| Compound | System | Functional | Remark | Quadrupole coupling C_Q of ²H [MHz] | Field-gradient asymmetry η |
|---|---|---|---|---|---|
| amorphous In-Ga mixed oxide with a molar In-to-Ga ratio of 1:2 | H atom (neighbours In at 1.71 Å (which has 4 O), In at 2.33 Å (4 O); nearest O at 2.33 and 2.59 Å) at an O vacancy holding one H (charge -1; as H on metal; the missing O was bonded to 2 In and 1 Ga; nearest metals In at 1.6 Å, Ga at 1.8 Å, In at 2.5 Å, Ga at 3.1 Å and Ga at 3.3 Å) | HSE06 on r2SCAN geometries | such values missed their lab check, which had only other elements; a learned potential made the glass; metals trap two of the electrons, and in HSE06 such forms are almost never as stable as charge +1 | 0.069 | 0.13 |
| amorphous mixed oxide of indium, gallium and zinc in the atomic proportions 3:1:1 | H atom (of a hydroxyl; nearest O at 0.972 and 2.32 Å; its O has In at 2.21 Å (which has 6 O), In at 2.23 Å (6 O), In at 2.29 Å (6 O)) at interstitial H (charge +1; as a hydroxyl; nearest metals In at 2.6 Å, In at 2.6 Å, In at 2.6 Å, Ga at 2.7 Å and In at 2.8 Å) | r²SCAN | such values missed their lab check, which had only other elements; a learned potential made the glass; includes a lasting rearrangement of the glass | 0.281 | 0.04 |
| amorphous In-Ga mixed oxide with a molar In-to-Ga ratio of 1:1 | H atom (neighbours Ga at 1.74 Å (which has 3 O), Ga at 1.76 Å (3 O); nearest O at 2.65 and 2.70 Å) at an O vacancy holding one H (charge +1; as H on metal; the missing O was bonded to 1 In and 2 Ga; nearest metals Ga at 1.9 Å, Ga at 1.9 Å, In at 2.4 Å, In at 3.4 Å and Ga at 3.5 Å) | r²SCAN | such values missed their lab check, which had only other elements; a learned potential made the glass; the sign means little, as η is near 1 | 0.045 | 0.89 |
| amorphous Ga-Zn mixed oxide with a molar Ga-to-Zn ratio of 2:1 | H atom (neighbours Ga at 1.56 Å (which has 3 O); nearest O at 2.58 and 2.75 Å) at interstitial H (charge -1; as H on metal; nearest metals Ga at 1.6 Å, Ga at 2.7 Å, Zn at 3.0 Å, Zn at 3.0 Å and Ga at 3.1 Å) | r²SCAN | such values missed their lab check, which had only other elements; a learned potential made the glass; usually not the lowest form at this charge | 0.078 | 0.05 |
| a-Ga2O3 | H atom (of a hydroxyl; nearest O at 0.982 and 1.86 Å; its O has Ga at 1.88 Å (which has 4 O), Ga at 1.96 Å (5 O)) at interstitial H (charge +1; as a hydroxyl; nearest metals Ga at 2.5 Å, Ga at 2.5 Å, Ga at 2.7 Å, Ga at 2.9 Å and Ga at 3.1 Å) | HSE06 on r2SCAN geometries | such values missed their lab check, which had only other elements; a learned potential made the glass | 0.239 | 0.12 |
| amorphous mixed oxide of indium, gallium and zinc in the atomic proportions 2:3:1 | H atom (of a hydroxyl; nearest O at 0.978 and 2.08 Å; its O has Ga at 1.88 Å (which has 4 O), In at 2.22 Å (5 O)) at interstitial H (charge +1; as a hydroxyl; nearest metals Ga at 2.3 Å, Zn at 2.5 Å, In at 2.6 Å, Ga at 3.0 Å and In at 3.2 Å) | HSE06 on r2SCAN geometries | such values missed their lab check, which had only other elements; a learned potential made the glass | 0.260 | 0.10 |
| amorphous Ga-Zn mixed oxide with a molar Ga-to-Zn ratio of 5:1 | H atom (neighbours Ga at 1.56 Å (which has 3 O); nearest O at 2.35 and 2.59 Å) at interstitial H (charge -1; as H on metal; nearest metals Ga at 1.6 Å, Ga at 2.6 Å, Ga at 2.7 Å, Ga at 2.8 Å and Zn at 2.9 Å) | LAK on r2SCAN geometries | such values missed their lab check, which had only other elements; a learned potential made the glass; usually not the lowest form at this charge | 0.074 | 0.06 |
| amorphous In2O3 | H atom (of a hydroxyl; nearest O at 1.027 and 1.52 Å; its O has In at 2.14 Å (which has 5 O), In at 2.28 Å (5 O), In at 2.34 Å (6 O)) at interstitial H (charge +1; as a hydroxyl; nearest metals In at 2.6 Å, In at 2.7 Å, In at 2.7 Å, In at 2.9 Å and In at 2.9 Å) | LAK on r2SCAN geometries | such values missed their lab check, which had only other elements; a learned potential made the glass | 0.134 | 0.05 |
| amorphous In-Zn mixed oxide with a molar In-to-Zn ratio of 2:1 | H atom (of a hydroxyl; nearest O at 0.971 and 2.10 Å; its O has Zn at 2.03 Å (which has 5 O), Zn at 2.05 Å (4 O), Zn at 2.18 Å (6 O)) at interstitial H (charge -1; as a hydroxyl; nearest metals Zn at 2.4 Å, Zn at 2.5 Å, Zn at 2.5 Å, Zn at 2.6 Å and In at 3.0 Å) | HSE06 on r2SCAN geometries | such values missed their lab check, which had only other elements; a learned potential made the glass; it may ionize in a larger cell; metals trap two of the electrons, and in HSE06 such forms are almost never as stable as charge +1 | 0.281 | 0.06 |
| amorphous mixed oxide of indium, gallium and zinc in the atomic proportions 1:3:6 | H atom (of a hydroxyl; nearest O at 1.022 and 1.51 Å; its O has Ga at 1.87 Å (which has 5 O), Zn at 2.05 Å (4 O)) at interstitial H (charge +1; as a hydroxyl; nearest metals Ga at 2.4 Å, Ga at 2.5 Å, Zn at 2.6 Å, Zn at 2.7 Å and Ga at 2.9 Å) | r²SCAN | such values missed their lab check, which had only other elements; a learned potential made the glass | 0.147 | 0.10 |
| amorphous In-Ga-Zn oxide (In:Ga:Zn = 1:4:1) | H atom (of a hydroxyl; nearest O at 0.969 and 2.32 Å; its O has Ga at 2.08 Å (which has 6 O), In at 2.11 Å (5 O), In at 2.46 Å (5 O)) at interstitial H (charge -1; as a hydroxyl; nearest metals In at 2.4 Å, Ga at 2.5 Å, Ga at 2.7 Å, In at 2.8 Å and In at 2.8 Å) | HSE06 on r2SCAN geometries | such values missed their lab check, which had only other elements; a learned potential made the glass; metals trap two of the electrons, and in HSE06 such forms are almost never as stable as charge +1; includes a lasting rearrangement of the glass | 0.289 | 0.05 |
| a-InGaZnO4 | H atom (neighbours Zn at 1.62 Å (which has 4 O), Zn at 1.70 Å (2 O); nearest O at 2.63 and 2.67 Å) at an O vacancy with one H 2.1 Å away (charge -1; as H on metal; the missing O was bonded to 1 Ga and 2 Zn; the metals nearest to the vacant site are Zn at 1.4 Å, Ga at 1.6 Å, Zn at 2.8 Å, Zn at 3.4 Å and Zn at 3.6 Å) | r²SCAN | such values missed their lab check, which had only other elements; a learned potential made the glass; metals trap two of the electrons, and in HSE06 such forms are almost never as stable as charge +1 | 0.079 | 0.20 |
| amorphous In-Ga mixed oxide with a molar In-to-Ga ratio of 1:5 | H atom (neighbours Ga at 1.54 Å (which has 3 O); nearest O at 2.38 and 2.45 Å) at interstitial H (charge -1; as H on metal; nearest metals Ga at 1.5 Å, In at 2.5 Å, Ga at 2.8 Å, Ga at 2.9 Å and Ga at 3.2 Å) | r²SCAN | such values missed their lab check, which had only other elements; a learned potential made the glass; usually not the lowest form at this charge | 0.080 | 0.13 |
| amorphous In-Ga oxide (In:Ga = 3:1) | H atom (neighbours In at 1.99 Å (which has 3 O), In at 2.09 Å (5 O), In at 2.31 Å (5 O); nearest O at 2.42 and 2.48 Å) at an O vacancy with one H 2.6 Å away (charge -1; as H on metal; the missing O was bonded to 3 In; the metals nearest to the vacant site are In at 1.6 Å, In at 2.2 Å, In at 2.5 Å, In at 2.8 Å and Ga at 3.0 Å) | LAK on r2SCAN geometries | such values missed their lab check, which had only other elements; a learned potential made the glass; it may ionize in a larger cell; metals trap two of the electrons, and in HSE06 such forms are almost never as stable as charge +1 | -0.030 | 0.70 |
| amorphous Ga-Zn mixed oxide with a molar Ga-to-Zn ratio of 1:2 | H atom (neighbours Zn at 1.61 Å (which has 3 O), Zn at 1.68 Å (3 O); nearest O at 2.59 and 2.74 Å) at interstitial H (charge -1; as H on metal; nearest metals Zn at 1.6 Å, Zn at 1.7 Å, Zn at 2.9 Å, Zn at 3.1 Å and Ga at 3.2 Å) | r²SCAN | such values missed their lab check, which had only other elements; a learned potential made the glass; usually not the lowest form at this charge | 0.067 | 0.49 |
| amorphous Ga-Zn mixed oxide with a molar Ga-to-Zn ratio of 1:1 | H atom (neighbours Ga at 1.65 Å (which has 2 O), Zn at 1.73 Å (3 O); nearest O at 2.62 and 2.63 Å) at an O vacancy holding one H (charge -1; as H on metal; the missing O was bonded to 2 Ga and 1 Zn; nearest metals Ga at 1.2 Å, Ga at 1.7 Å, Zn at 2.7 Å, Ga at 3.5 Å and Zn at 3.6 Å) | r²SCAN | such values missed their lab check, which had only other elements; a learned potential made the glass; metals trap two of the electrons | 0.079 | 0.25 |
| amorphous In-Zn mixed oxide with a molar In-to-Zn ratio of 1:2 | H atom (neighbours In at 1.87 Å (which has 4 O), Zn at 1.93 Å (4 O); nearest O at 2.61 and 2.73 Å) at an O vacancy holding two H (charge 0; as two H on metals; the missing O was bonded to 2 In and 2 Zn; nearest metals In at 2.1 Å, Zn at 2.2 Å, Zn at 2.4 Å, In at 2.8 Å and Zn at 3.0 Å) | HSE06 on r2SCAN geometries | such values missed their lab check, which had only other elements; a learned potential made the glass; includes a lasting rearrangement of the glass | 0.048 | 0.10 |
| amorphous mixed oxide of indium, gallium and zinc in the atomic proportions 3:2:1 | H atom (neighbours In at 1.86 Å (which has 3 O), In at 1.88 Å (5 O); nearest O at 2.56 and 2.66 Å) at an O vacancy with one H 2.3 Å away (charge -1; as H on metal; the missing O was bonded to 2 In and 2 Ga; the metals nearest to the vacant site are In at 1.8 Å, Ga at 2.2 Å, In at 2.4 Å, Ga at 2.4 Å and In at 2.8 Å) | HSE06 on r2SCAN geometries | such values missed their lab check, which had only other elements; a learned potential made the glass; metals trap two of the electrons, and in HSE06 such forms are almost never as stable as charge +1 | 0.053 | 0.56 |
| amorphous Ga-Zn mixed oxide with a molar Ga-to-Zn ratio of 1:5 | H atom (of a hydroxyl; nearest O at 0.972 and 2.93 Å; its O has Zn at 1.98 Å (which has 4 O), Zn at 1.98 Å (4 O), Zn at 2.15 Å (5 O)) at interstitial H (charge -1; as a hydroxyl; nearest metals Zn at 2.4 Å, Zn at 2.5 Å, Zn at 2.5 Å, Zn at 2.8 Å and Zn at 3.1 Å) | LAK on r2SCAN geometries | such values missed their lab check, which had only other elements; a learned potential made the glass; it may ionize in a larger cell; metals trap two of the electrons, and in HSE06 such forms are almost never as stable as charge +1 | 0.282 | 0.03 |
| amorphous mixed oxide of indium, gallium and zinc in the atomic proportions 10:1:1 | H atom (neighbours In at 1.92 Å (which has 4 O), In at 1.97 Å (5 O); nearest O at 2.47 and 2.53 Å) at interstitial H (charge -1; as H on metal; nearest metals In at 1.9 Å, In at 2.0 Å, Zn at 2.5 Å, In at 3.0 Å and In at 3.6 Å) | HSE06 on r2SCAN geometries | such values missed their lab check, which had only other elements; a learned potential made the glass; usually not the lowest form at this charge | 0.035 | 0.67 |
| amorphous mixed oxide of indium, gallium and zinc in the atomic proportions 2:1:3 | H atom (of a hydroxyl; nearest O at 0.967 and 2.35 Å; its O has In at 2.20 Å (which has 6 O), In at 2.20 Å (5 O), In at 2.48 Å (4 O)) at interstitial H (charge -1; as a hydroxyl; nearest metals In at 2.5 Å, In at 2.5 Å, Zn at 2.9 Å, In at 2.9 Å and Zn at 3.0 Å) | r²SCAN | such values missed their lab check, which had only other elements; a learned potential made the glass; metals trap two of the electrons, and in HSE06 such forms are almost never as stable as charge +1; includes a lasting rearrangement of the glass | 0.301 | 0.05 |
| amorphous In-Zn oxide (In:Zn = 1:1) | H atom (of a hydroxyl; nearest O at 0.971 and 2.40 Å; its O has In at 2.08 Å (which has 5 O), In at 2.29 Å (6 O), In at 2.44 Å (6 O)) at interstitial H (charge -1; as a hydroxyl; nearest metals In at 2.6 Å, In at 2.7 Å, In at 3.2 Å, In at 3.2 Å and In at 3.4 Å) | HSE06 on r2SCAN geometries | such values missed their lab check, which had only other elements; a learned potential made the glass; it may ionize in a larger cell; metals trap two of the electrons, and in HSE06 such forms are almost never as stable as charge +1 | 0.287 | 0.02 |
| amorphous In-Ga mixed oxide with a molar In-to-Ga ratio of 2:1 | H atom (neighbours Ga at 1.61 Å (which has 3 O), Ga at 1.83 Å (4 O); nearest O at 2.50 and 2.50 Å) at an O vacancy holding two H (charge +2; as one H on metal and a hydroxyl; the missing O was bonded to 2 In and 2 Ga; nearest metals Ga at 1.8 Å, Ga at 1.9 Å, In at 2.7 Å, In at 3.2 Å and Ga at 3.5 Å) | r²SCAN | such values missed their lab check, which had only other elements; a learned potential made the glass; includes a lasting rearrangement of the glass | 0.079 | 0.34 |